{"formula": "GeO2", "sg": "P43212", "case": "(100) surface, 7.5 Å film", "xc": "PET-OMat-S (machine-learned potential)", "E_surf [J/m²]": 0.43}
{"formula": "hcp Tc", "case": "(10-10)-oriented surface, 7.1 Å film", "xc": "PET-OMat-S (machine-learned potential)", "E_surf [J/m²]": 2.65}
{"formula": "In6AsP2Sb3", "sg": "P31m, #157", "case": "(10-10)-oriented surface, 13.4 Å film", "xc": "WC", "remark": "doubtful: it includes the strain energy of another functional's geometry", "E_surf [J/m²]": 0.39}
{"formula": "YNiC2", "sg": "Amm2, #38", "case": "(010)-oriented surface, 6.7 Å film", "xc": "DFT-r2SCAN", "E_surf [J/m²]": 2.31}